Calculations on the (110) surface of Y3CoTe (P21/m) (10.4 Å film) with SG4 yield a work function of 3.07 eV.

With r²SCAN+SOC, we obtain for the (010) facet of Sc6Au5Ag (Cmmm) (21.5 Å thin film) a work function of 3.69 eV.

Calculations on the (0001) facet of Ta (P63/mmc) (9.3 Å thin film) with MS0 yield a work function of 3.26 eV. In experiments on Ta (Im-3m), the work function is 4.12 eV (mean of several measurements).

With DFT-PBEsol, we obtain for the (110) surface of Zr2TiCu (P4/mmm) (6.5 Å film) a work function of 3.89 eV.